DFT results

Calculations on the reaction Ti(C2H5)CpCl2* + H* → TiCpCl2* + C2H6* on Al-terminated γ-TiAl(110) with rev-vdW-DF2 (remark: the barrier may be far too high, as the path may not begin at the reactant's lowest pose) yield a Ti-C bond length in the transition state (breaking bond) of 2.40 Å, a TS C···H distance (bond formation) of 1.67 Å, a magnitude of the imaginary vibrational wavenumber at the saddle point, slab kept rigid of 651 cm^-1, a net Bader charge of the adsorbate at the transition state of -1.26 e and a zero-point energy contribution to the forward activation barrier of 0.06 eV.
Calculations on CH3CC on Al-terminated Al3Ta(110) with r²SCAN+rVV10//rev-vdW-DF2 (remark: the same calculation in rev-vdW-DF2 missed its lab check) yield a formation energy relative to CH4(g) and H2(g) of 4.14 eV.
Calculations on aqueous-phase scission of the silicon–nitrogen bond in Si(CH3)2(NH2)-NHSiH3 (a molecular model for SiCN) by the OH⁻ ion (3 further explicit waters, etchant at 1 mol/L, associative path) with ωB97M-V/SMD//B3LYP-D4 (remark: this method missed its lab check; ωB97M-V's Si-N barriers are far below those from measured etch rates) yield an overall free-energy barrier ΔG‡ (25 °C, largest climb from the reactants or any earlier minimum) of 85.1 kJ/mol, a lg(k/s⁻¹) per bond from Eyring theory at 25 °C and c(etchant) = 1 mol/L of -2.1 and a log10 of the bimolecular Eyring rate constant per bond (L mol⁻¹ s⁻¹, 25 °C, dilute limit) of -2.1.
Calculations on the dissociation of adsorbed CH3CCCCH2 into adsorbed CH2CCCCH2 and adsorbed H on the Ru/Si-terminated (110) surface of CsCl-type RuSi with harmonic transition-state theory on optB88-vdW//rev-vdW-DF2 (remark: the same calculation in rev-vdW-DF2 missed its lab check on barriers) yield a log10 kf(200 °C) in s⁻¹ of 4.5, a log10 kf(300 °C) in s⁻¹ of 6.0, a log10 kf(400 °C) in s⁻¹ of 7.0 and a log10 of the reverse rate constant in s⁻¹ at 300 °C, per site at unit coverages of 7.8.
With optB88-vdW//rev-vdW-DF2, we obtain for CNC(CH2)NC adsorbed on Ru(0001) precovered with 3.9 N per nm² (1.02 nm² cell) (remark: the same calculation in rev-vdW-DF2 missed its lab check on clean surfaces; the layer rearranges into a higher form than its reference, and a lower one may exist; the search may have missed a lower arrangement of the layer) a formation energy (gas-phase references: CH4, NH3, H2) of 6.52 eV and a ΔΔE_ads vs. clean surface (positive = weaker binding) of 1.14 eV.
Calculations on wurtzite GaN with Ge on 18.8% of the cation sites and compensating vacancies on 6.25% of the cation sites (stress-free, one quasi-random Ga36Ge9N48 cell) with PBEsol (remark: the same calculation in r2SCAN+rVV10 missed its lab check) yield an electronic dielectric constant in the basal plane of 5.86 and a high-frequency dielectric constant parallel to the c axis of 6.01.
Calculations on (0001) cleavage through a layer of substitutional Mo on Co sites in cobalt in P6_3/mmc (4.78 Mo per nm² or 1 per 4 primitive cells of the plane, neutral cell, cut between atomic planes 1.98 Å apart) with PBEsol yield a largest local moment μ_max for a cleavage gap opened by 0.25 Å without relaxation of 1.72 μ_B, a largest local moment μ_max for a cleavage gap opened by 0.45 Å without relaxation of 1.76 μ_B, a largest local moment μ_max for a cleavage gap opened by 0.55 Å without relaxation of 1.77 μ_B, a largest local moment μ_max for a cleavage gap opened by 0.65 Å without relaxation of 1.77 μ_B, a largest local moment μ_max for a cleavage gap opened by 0.9 Å without relaxation of 1.78 μ_B and a largest local moment μ_max for a cleavage gap opened by 1.4 Å without relaxation of 1.79 μ_B.
With harmonic transition-state theory on rev-vdW-DF2, we obtain for the HI(a) → H(a) + I(a) dissociation step on the Mo(111) facet (remark: this method missed its lab check on barriers) a log10 kf(200 °C) in s⁻¹ of 12.1, a log10 kf(300 °C) in s⁻¹ of 12.3, a log10 kf(400 °C) in s⁻¹ of 12.4, a log10 of the reverse rate constant in s⁻¹ at 300 °C, per site at unit coverages of -8.6 and a log10 of the reaction probability per gas-surface collision at 300 °C of 0.0.
With r²SCAN+rVV10, we obtain for Al(NMe2)3 adsorbed on α-quartz SiO2(0001) with 9.7 geminal silanols per nm² (coverage 0.70 per nm², intact) (remark: this method missed its lab check; counts from the monomer, though the vapour can be largely dimers; at best metastable, as a reacted form is lower in r2SCAN+rVV10) a binding energy to the surface (negative if bound) of -0.39 eV.
With ωB97M-V//ωB97X-D3(BJ), we obtain for the gas-phase ion-pair formation e⁻ + HfCl3(OPh) → HfCl3⁺ + OPh⁻ + e⁻ (remark: not checked against measurements) a thermodynamic threshold (T = 0 K) of 10.17 eV.
With r²SCAN on r²SCAN+rVV10 geometries, we obtain for a free-standing (010) film of 6 cation layers cut from polar orthorhombic (Pca21) Hf0.5Zr0.5O2 (polar axis c, Hf and Zr in alternate planes, with 1 × (3 O replaced by 2 N) on each face per 27 Å² cell) (remark: not checked against measurements) a surface energy (mean of both faces, relative to the crystal and free NH3 and H2O at 0 K) of 4.99 J/m^2, a ΔE vs. bulk m-phase (P21/c) and free NH3 and H2O at 0 K of 1434.2 meV per cation, a parent bulk phase energy with the monoclinic (P21/c) bulk set to zero of 54.6 meV per cation, a reaction energy per 3 O replaced by 2 N in the bare film, consuming NH3 and releasing H2O (negative if favorable) of 5.026 eV and an abs. face-to-face vacuum-level offset of 1.39 eV.
Calculations on gas-phase VI homolysis to V and I with r²SCAN-D4//ωB97X-D3(BJ) (remark: not checked against measurements; includes a large, rough spin-orbit shift; a ground state's spin is unsure) yield a BDE at 0 K of 3.61 eV.
Calculations on the reaction Mo(PhEt)2 → Mo(PhEt)* + PhEt* (Mo(PhEt)2 = bis(ethylbenzene)molybdenum) at a full inhibitor layer of butanethiol (bound by BuSH → C4H9S* + ½ H2; 5.6 per nm²), less one molecule per cell, on clean TiN (100) facet (1.78 nm² cell, gas at 10 Pa) with transition-state theory on r²SCAN+rVV10 (remark: not checked against measurements; a structure isn't fully relaxed; from a constrained structure, not a true saddle; its electronic state is in doubt; the final products' energy is unknown; the inhibitors move aside, over an unknown barrier; the reference layer relaxed to a lower form; with estimated vibrations) yield a log10 of net reaction events per site per second at 150 °C, disregarding competing reactions of -93.6, a log10 of net reaction events per site per second at 250 °C, disregarding competing reactions of -76.1 and a log10 of net reaction events per site per second at 350 °C, disregarding competing reactions of -64.2.
Calculations on the gas-phase dissociation Ta(OMe)4 → Ta(OMe)3 + OCH3 with PBE0-D3(BJ)//ωB97X-D3(BJ) (remark: not checked against measurements) yield a BDE at 0 K of 3.77 eV.
Calculations on Au adatom on a free-standing 1T-PtSe2 monolayer containing a single top-layer Se vacancy with HSE06+rVV10 on r²SCAN+rVV10 geometries (remark: not checked against measurements; from below, a trap on the path costs more to leave) yield a through-layer migration barrier for an atom landing on the upper face, relative to its landing site of 2.68 eV and an activation energy for passing through the sheet from below, starting from the landing site of 0.64 eV.
With transition-state theory on r²SCAN-D4//PBE0-D3(BJ), we obtain for the gas-phase reaction WMe6 + H2O → WMe5(OH) + CH4 (remark: not checked against measurements; the barrier from the reactants' complex may be much higher) a base-10 logarithm of the per-molecule reaction rate in s⁻¹ at 200 °C and p(co-reactant) = 100 Pa of -1.8, a base-10 logarithm of the per-molecule reaction rate in s⁻¹ at 300 °C and p(co-reactant) = 100 Pa of -1.2 and a base-10 logarithm of the per-molecule reaction rate in s⁻¹ at 400 °C and p(co-reactant) = 100 Pa of -0.7.
With r2SCAN, we obtain for SiC (polytype 3C, space group F-43m, dopant As, C-site dopant occupancy 3.7%, concentration 1.8×10²¹ cm⁻³) (periodic array of neutral dopants, at the undoped r2SCAN lattice, no spin-orbit coupling) (remark: not checked against measurements) a number of delocalised electrons contributed per dopant of 1.
With r2SCAN, we obtain for the Σ7 (321)[-111] symmetric tilt grain boundary in CsCl-type IrAl a shortest aluminum-aluminum distance of 2.80 Å, a shortest Al–Ir interatomic distance of 2.43 Å and a shortest iridium-iridium distance of 2.82 Å.
Calculations on a Cl atom (in Cl2HHfO; bonded to Hf; accepting an H bond from O; Cl-Hf 2.46 Å) of the adsorbed product of the step O-HfCl3* + H2O → O-HfCl2(OH)* + HCl (earlier: HfCl4 binds at O-H and loses Cl as HCl) on (0001)-oriented α-Al2O3 with its surface hydroxylated to 15.3 bridging OH per nm² (coverage 0.73 per nm²) with r²SCAN on r²SCAN+rVV10 geometries (remark: the product may have lower forms) yield a ground-state QTAIM charge of Cl of -0.71 e, an atoms-in-molecules (AIM) charge on Cl with the core vacancy present and its charge counted of 0.06 e and a number of electrons gained by the adsorbate on core-hole formation from Bader analysis, which overestimates the charge transfer of 0.18.
Calculations on an O atom (bonded to 1 In and 3 Zn; 3.85 Å from the defect) at interstitial H (charge +1; as a hydroxyl; nearest metals Zn at 2.4 Å, Zn at 2.5 Å, In at 2.5 Å, Zn at 2.5 Å and Ga at 2.6 Å) in amorphous multicomponent oxide with In, Ga and Zn cations in a mole ratio of 5:1:6 with LAK on r²SCAN geometries (remark: such values missed their lab check; a learned potential made the glass) yield a ¹⁷O quadrupole coupling constant (C_Q) of -1.85 MHz.
Calculations on perovskite-phase CaTiO3 with Zr occupying 3 of the Ti sites in 8 formula units (one quasi-random cell, stress-free, space group P1, pseudocubic axes a ≤ b ≤ c) with LDA (remark: the same calculation in r2SCAN+rVV10 missed its lab check; the cell is polar, so this may be a frozen ferroelectric's response) yield a soft-mode wavenumber along a of 75 cm^-1, a frequency of the b-polarised soft phonon of 89 cm^-1, a soft phonon frequency for polarization along c of 205 cm^-1, a Δε_soft/ε_ion along a of 0.11, a Δε_soft/ε_ion along b of 0.44 and a ratio of the soft-mode dielectric strength to the ionic permittivity along c of 0.12.
With r²SCAN on r²SCAN+rVV10 geometries, we obtain for the adsorbed product of the step O-H* + HfCl4 → O-HfCl3* + HCl on hydroxylated monoclinic HfO2(001), with 7.6 bridging OH per nm² (coverage 0.95 per nm²) (remark: the product may have lower forms) an adsorbate-induced vacuum level shift relative to the adsorbate-free surface of 1.06 eV.
Calculations on the molybdenum interstitial (Mo_i) in ScAl7N8 in Cm (an ordered alloy, with the pure elements as reservoirs) with r²SCAN with HSE06 band edges (remark: a lower state may be missing; an unsure finite-size correction; not checked against measurements) yield a defect formation energy at mid-gap of 7.03 eV and a most stable charge state with the Fermi level at midgap of 2 e.
With r²SCAN+rVV10, we obtain for a surface Ti atom (bonded to H and 8 Si, and to Ge of the adsorbate; level with the adsorbate-free surface's top heavy atom) beside reacted GeH4 (split into GeH3 (on Si and Ti) and H (on Si and Ti)) on clean C54-TiSi2(001) (coverage 0.64 per nm²) (remark: the thin slab distorts; the surface is metastable, as it has a lower form; other products may be lower) an internuclear distance of the titanium-hydrogen bond of 1.98 Å, a minimum Ti–Si bond length of 2.54 Å, a Ti-Si bond length (max) of 2.84 Å and a surface–adsorbate Ti–Ge bond length of 2.78 Å.
With HSE06, we obtain for an O vacancy with 2 added F atoms near the amorphous Al2O3/bixbyite In2O3(001) interface (2.4 Å into the bixbyite In2O3 from interface 1) (remark: one site in one model; not checked against measurements) a binding energy (positive if bound) relative to 2 separate atoms of interstitial F 7.2 Å into the bixbyite In2O3 (Fermi level at the VBM of bixbyite In2O3) of -1.79 eV, a binding energy (positive if bound) relative to 2 separate atoms of interstitial F 7.2 Å into the bixbyite In2O3 (Fermi level at mid-gap of bixbyite In2O3) of 3.41 eV and a binding energy (positive if bound) relative to 2 separate atoms of interstitial F 7.2 Å into the bixbyite In2O3 (Fermi level at the CBM of bixbyite In2O3) of 3.94 eV.
Calculations on the reaction Mo(PhEt)2 → C16H19Mo* + H* (by C-H scission; Mo(PhEt)2 = bis(ethylbenzene)molybdenum) at a full inhibitor layer of 3-hexyne (bound by hexyne → C6H9* + ½ H2; 3.4 per nm²) on bare W(110) (1.48 nm² cell) with r²SCAN+rVV10 yield a TS bond length of the reacting C–H pair of 1.68 Å, a TS bond length of the reacting H–W pair of 1.84 Å and a TS bond length of the reacting C–W pair of 2.56 Å.
Calculations on 2H-WS2 (P63/mmc) with As on 2.08% of the S sites (7.7×10²⁰ cm⁻³) (bulk layered crystal, periodic array of neutral dopants, at the undoped r2SCAN+rVV10 lattice, no spin-orbit coupling) with r²SCAN on r²SCAN+rVV10 geometries (remark: not checked against measurements) yield an energy of the conduction valley at 0.25 of the way from K to H relative to the band edge (undoped host) of 0.168 eV and a change on doping in the energy of the conduction valley at 0.25 of the way from K to H relative to the band edge of 0.019 eV.
With transition-state theory on ωB97M-V//r²SCAN+rVV10, we obtain for the reaction N-[C3H7Cl2Si]* + Ru(EtCp)2 → N-Ru(EtCp)* + [C3H7Cl2Si]EtCp (Ru(EtCp)2 = bis(ethylcyclopentadienyl)ruthenium) at a full inhibitor layer of trichloro(propyl)silane (bound by Si(nPr)Cl3 + H* → SiC3H7Cl2* + HCl; 2.6 per nm²) on amorphous Si3N4 with 4.3 NH2 and 4.3 NH per nm² (1.16 nm² cell, gas at 10 Pa) (remark: not checked against measurements; from a constrained structure, not a true saddle; its edge-sharing tetrahedra may be unusually reactive; one patch of a glass that a learned potential made; the final products' energy is unknown; the slab has a lower form; with estimated vibrations) a log10 of net reaction events per site per second at 150 °C, disregarding competing reactions of -65.7, a log10 of net reaction events per site per second at 250 °C, disregarding competing reactions of -53.4 and a log10 of net reaction events per site per second at 350 °C, disregarding competing reactions of -45.1.
With HISS, we obtain for Al on Si's site next to a vacancy of Si in diamond cubic Si in Fd-3m (net spin 0 μB at charge +1 and 1 μB at charge 0) a configuration coordinate displacement ΔQ for the +1/0 transition of 1.22 amu^½ Å and a maximum atomic displacement between charge states +1 and 0 of 0.10 Å.
With PBE0-D3(BJ)//ωB97X-D3(BJ), we obtain for the reactant adduct in the vapor-phase ligand-exchange step Al(CH3)2Cl + AlH3 → AlH(CH3)2 + AlH2Cl (singlet) (remark: not checked against measurements) a relative enthalpy ΔH at 298 K (isolated reactants taken as zero) of -116.1 kJ/mol.
Calculations on the reaction Fe* + Al(CH3)3(g) → [1 Al in Fe's place]* + Fe(CH3)3(g) at a top Fe atom (originally bonded to 5 O) on clean α-Fe2O3(01-12) surface (1.35 nm² cell) with RPBE//r²SCAN+rVV10 (remark: not checked against measurements) yield a ΔE of the conversion reaction of -0.22 eV.
With r²SCAN+rVV10//rev-vdW-DF2, we obtain for dissociation of adsorbed MoOCl into MoO* and Cl* on Si-terminated t-MoSi2(112) (tetragonal) (remark: the same calculation in rev-vdW-DF2 missed its lab check) an activation energy from the adsorbed reactant of 0.86 eV.